* TiPtSi2(010) [Pmc2_1, #26], d_slab = 13.3 Å: optB86b-vdW (remark: doubtful: it includes the strain energy of another functional's geometry) surface energy 1.83 J/m2